1. MgBi2O6 in P42/mnm: MACE-MPA-0+D3(BJ) (machine-learned potential) volume per atom 13 Å^3/atom
2. Sc2AuGaTe5 in P3m1, #156, neutral Au self-interstitial (Au_i), 36 atoms per supercell: rev-vdW-DF2 largest displacement magnitude among host-lattice atoms 2.134 Å
3. GeBiSbTe4 in R3m, #160, ultrathin sheet, 1-layer: vdW-DF-C09 (remark: doubtful) electron affinity (EA) 4.2 eV
4. tetragonal MoSi2, neutral Mo vacancy (V_Mo), Mo-rich environment, 27 atoms per supercell: MACE-MPA-0 (machine-learned potential) formation enthalpy 3.1 eV
5. Hf4C3N in Pm-3m, #221, substitutional B impurity at the C site (B_C), on 1 of 12 sublattice sites: r²SCAN unit-cell edge length a 4.614 Å, ⟨dNN⟩ (dopant site, 6-fold coordination) 2.328 Å, relative variation of the volume per atom 0.675 %
6. MgYRu in Cmcm, (010) surface, 4.5 Å film: GGA-PBE work function φ 3.4 eV
7. Bi2SSeTe in R3m, #160, ultrathin sheet, layer count 3: PBE+D3(BJ) mean nearest-neighbor separation 2.942 Å, separation of the outermost nuclei along the surface normal 26.20 Å, average layer-to-layer distance 9.631 Å
8. TiBrCl in P4/nmm, #129: GGA-PBE (remark: without LO-TO splitting) highest phonon wavenumber at q = 0 (without LO–TO splitting) 221 cm-1
9. PtSeTe in P3m1, (11-20) surface, 7.8 Å film: GGA-PBEsol mean nearest-neighbor separation 2.510 Å, film thickness t from the outermost nuclear positions 5.998 Å, shortest nearest-neighbor distance 2.420 Å
10. TiPdZn2 in P4/mmm, #123, substitutional In impurity at the Zn site (In_Zn), with 12.5% indium: GGA-PBEsol unit-cell edge length a 3.042 Å, c 6.411 Å, ⟨dNN⟩ (dopant site, 13-fold coordination) 2.868 Å, relative variation of the volume per atom 3.044 %
11. GaAs in P-3m1, Si substituting for Ga, 1 in 18: DFT-LDA (remark: doubtful: it includes the strain energy of another functional's geometry) energy of substitution 0.3 eV
12. Bi, (0001) film, about 8 Å thick, with In for the outermost Bi: HSE calculated band gap 0.0 eV